{"compound": "TiGe", "space_group": "Cmmm, orthorhombic", "system": "constrained to the TiSi lattice", "method": "GGA-PBEsol", "remark": "without LO-TO splitting", "highest zone-center phonon frequency [cm-1]": 321}
{"compound": "Hg4Zn2S3Te3", "space_group": "P3m1", "system": "at 3 GPa", "method": "r²SCAN", "lattice constant a [Å]": 4.236, "lattice constant c [Å]": 20.79, "density [g/cm³]": 7.259, "mean distance to the nearest neighbour [Å]": 2.481, "shortest distance from S to its first shell of neighbours [Å]": 2.285, "longest distance from S to its first shell of neighbours [Å]": 2.580}
{"compound": "Cd5S2SeTe2", "space_group": "R-3m, rhombohedral", "method": "r²SCAN", "volume [Å³/atom]": 24}
{"compound": "PdNiPt2S8", "space_group": "P-1, triclinic", "method": "r2SCAN+rVV10", "density of states within about 0.4 eV of the Fermi level [states/eV per atom]": 0.243}
{"compound": "TiMg6O8", "space_group": "Fm-3m, cubic", "method": "HSE", "lattice constant a [Å]": 8.418, "density [g/cm³]": 3.582, "mean distance to the nearest neighbour [Å]": 2.031}
{"compound": "S (sulphur)", "space_group": "P21/c, monoclinic", "system": "at 8 GPa", "method": "r2SCAN+D3(BJ)", "theoretical smallest direct gap [eV]": 2.172}
{"compound": "Zn4HgS2Te3", "space_group": "Cm, monoclinic", "method": "HSE", "shortest distance from Te to its first shell of neighbours [Å]": 2.631, "longest distance from Te to its first shell of neighbours [Å]": 2.806}
{"compound": "Mo3W4", "space_group": "R-3m, rhombohedral", "system": "(0001)-plane biaxial strain: -2.4%", "method": "r²SCAN", "strain normal to the (0001) plane [%]": 2.404}
{"compound": "AlNi4Ti5", "space_group": "P4/mmm, tetragonal", "method": "r2SCAN+rVV10", "formation energy [eV/atom]": -0.4}
{"compound": "CaZrPI", "space_group": "R3m", "method": "GGA-PBEsol", "formation energy [eV/atom]": -1.2}
{"compound": "Sc5SeS4", "space_group": "Immm", "system": "-1% uniaxial strain along [100]", "method": "PET-OMAD-S (machine-learned potential)", "volume [Å³/atom]": 17}
{"compound": "Ni3Ag6In2", "space_group": "C2/m", "method": "HSE12s+SOC", "theoretical band gap [eV]": 0.0}
{"compound": "K2HgSiSe4", "space_group": "I-42m", "method": "r²SCAN", "elastic Debye temperature [K]": 178.6}
{"compound": "Ni7PdSi8", "space_group": "Cm, monoclinic", "method": "GGA-PBEsol", "formation energy [eV/atom]": -0.6}
{"compound": "Mo3WNb3", "space_group": "Fmm2, orthorhombic", "system": "-2.25% uniaxial deformation along [010]", "method": "EV93", "density of states within about 0.2 eV of the Fermi level [states/eV per atom]": 0.607}
{"compound": "BiCa2SbO6", "space_group": "C2/m, monoclinic", "system": "constrained to the Ba2BiSbO6 lattice", "method": "GGA-PBEsol", "remark": "without LO-TO splitting", "highest zone-center phonon frequency [cm-1]": 566}
{"compound": "SnMn3", "space_group": "P63/mmc, hexagonal", "system": "+2.4% [0001]/[1-100] shear strain", "method": "r²SCAN", "net magnetic moment [μB/atom]": 2.8}
{"compound": "hexagonal InNi2", "method": "GGA-PBEsol", "formation energy [eV/atom]": 0.0}
{"compound": "HfZr2S3Se3", "space_group": "Cm", "system": "-0.8% biaxial strain in the (001) plane", "method": "r2SCAN+D3(BJ)", "remark": "doubtful", "mean electron effective mass [m_e]": 0.57}
{"compound": "marcasite-type cobalt pernitride", "method": "r²SCAN", "density of states within about 0.4 eV of the Fermi level [states/eV per atom]": 0.276, "spin polarisation near the Fermi level [%]": -7.36, "largest spin moment on one atom [μB]": 0.565}
{"compound": "C17H10N5O8Se4", "space_group": "P-1, triclinic", "method": "HSE06+D3(BJ)", "remark": "doubtful: the cell isn't fully relaxed", "theoretical band gap [eV]": 1.3}
{"compound": "CdI2-type hafnium disulphide", "system": "+2% uniaxial deformation along [0001]", "method": "vdW-DF-C09", "mean electron effective mass [m_e]": 0.51}
{"compound": "AgNaO2", "space_group": "Pmmm, orthorhombic", "method": "HSE", "theoretical band gap [eV]": 1.9}
{"compound": "CoV3Hf2", "space_group": "R-3m, rhombohedral", "system": "at 10 GPa", "method": "GGA-PBEsol", "density of states within about 0.2 eV of the Fermi level [states/eV per atom]": 0.849}